| crystal | space group | system | functional | remark | result |
|---|---|---|---|---|---|
| monoclinic hafnia | P2₁/c | Co at an interstitial site, charge +2, spin 1/2, about Ci symmetry, nucleus: O with 1 Co at 1.89 Å and 3 Hf at 2.15 to 2.22 Å, 1.89 Å from the atom with the most spin, mean of 2 alike | r2SCAN on HSE06 geometries | in a test radical the isotropic part was over 25% off the all-electron value | isotropic hyperfine parameter a for ¹⁷O 1.51 MHz; oxygen-17 anisotropic hyperfine constant b, defined by A∥ = a + 2b 3.30 MHz |
| amorphous phase of In-Ga-Zn-O with 10:1:1 cation stoichiometry | - | Zn atom (neighbours O at 1.95, 1.98, 2.00 and 2.08 Å; H at 1.75 Å; nearest metal In at 3.07 Å; 1.75 Å from the defect) at interstitial H (charge 0; as H on metal; nearest metals Zn at 1.7 Å, In at 2.2 Å, In at 2.8 Å, In at 3.0 Å and Ga at 3.2 Å) | DFT-r2SCAN | a learned potential made the glass; the structure isn't a minimum in HSE06; this form is never the stable one in HSE06 | l = 0 component of the spin population in the atom's PAW augmentation sphere -0.008 electrons; on-site p spin magnetisation within the PAW radius 0.001 electrons; d component of the site-projected spin magnetisation (PAW sphere) 0.076 electrons |